crystal  symmetry  system  functional  result
Nb5V3C3N5  P3m1, no. 156  substitutional hafnium impurity at the niobium site (site 1 of 5), 20% Hf  HSE06  DOS near EF (about ±0.4 eV) 0.415 states/eV per atom
Cs2VCl4Br2  I4/mmm, no. 139  -  r2SCAN-L  DOS near EF (about ±0.2 eV) 0.578 states/eV per atom; spin polarisation of the electronic states near the Fermi level 100 %; largest local magnetic moment (spin contribution) 1.069 Bohr magnetons